Simulation summary

Calculations on a silicon monovacancy near the interface of HfO₂ with the (001) face of silicon (3.1 Å below the upper HfO₂/Si(001) interface (interface 1), in the Si) with DFT (r2SCAN) (remark: one site in one model; one charge is only metastable; includes a wider rearrangement of the stack; the same calculation in HSE06 missed its lab check) yield a transition level above valence band of Si (0/-1) of 0.81 eV and a transition level above valence band of Si (0/-2) of 0.79 eV.
Calculations on V_O near the SiO₂/Si(001) interface (layer: amorphous SiO₂, distance from interface 2: 3.1 Å, bonded atoms: 2 Si) with hybrid DFT (HSE06) (remark: one site in one model; one charge is only metastable; its rebonding leaves an atom further out short of a bond; the defect moves or rebonds away from this site; not converged with the cell's size; this method missed its lab check) yield a transition level above valence band of Si (+2/0) of -0.84 eV, a transition level below conduction band of Si (+2/0) of 1.97 eV, a transition level above valence band of amorphous SiO2 (+2/0) of 2.96 eV and a transition level below conduction band of amorphous SiO2 (+2/0) of 4.51 eV.
Calculations on an O vacancy near the interface of HfO2/SiO2 on Si(001) (model 2) (0.3 Å into amorphous HfO₂ from interface 3 (the second SiO₂/HfO₂ interface), site bonded to 3 Hf) with DFT (r2SCAN) (remark: one site in one model; one charge is only metastable; the defect moves or rebonds away from this site; not converged with the cell's size; a lower structure may be missing; the same calculation in HSE06 missed its lab check) yield a transition level above valence band of Si (+2/+1) of 2.84 eV.
With hybrid DFT (HSE06), we obtain for V_Si + 3 H near the Si₃N₄/Si(001) interface (depth in Si = 1.2 Å, relative to interface 1) (remark: one site in one model; a nearby site is lower; a lower state of another sort isn't counted; includes a wider rearrangement of the stack; its depth differs with its charge; this method missed its lab check) a transition level above valence band of Si (+1/0) of 0.30 eV.
With HISS, we obtain for La on the Si site near the interface of Si₄O₅N₂ on Si(001) (mixed N/O coordination (1 N, 3 O), 1.5 Å inside a-Si₄O₅N₂ from interface 2) (remark: one site in one model; the same calculation in HSE06 missed its lab check) a transition level above valence band of Si (0/-1) of 0.76 eV.
Calculations on a silicon monovacancy near the interface of Si₂N₂O with the (001) face of silicon (7.8 Å into the Si from interface 1, Si coordination 4) with hybrid DFT (HSE06) (remark: one site in one model; one charge is only metastable; a nearby site is lower; a lower state of another sort isn't counted; this method missed its lab check) yield a transition level above valence band of Si (+2/+1) of -0.09 eV, a transition level below conduction band of Si (+2/+1) of 1.22 eV, a transition level above valence band of amorphous Si2N2O (+2/+1) of 1.39 eV and a transition level below conduction band of amorphous Si2N2O (+2/+1) of 3.62 eV.
Calculations on an O vacancy near the interface of a ZrO₂ and SiO₂ bilayer on Si(001), ZrO₂ outermost (4.7 Å into amorphous ZrO₂ from interface 3 (the second SiO₂/ZrO₂ interface), site bonded to 3 Zr) with TASK (remark: one site in one model; a metastable level in HSE06; the glass itself may hold the carrier; not converged with the cell's size; the same calculation in HSE06 missed its lab check) yield a transition level above valence band of Si (0/-1) of 0.91 eV.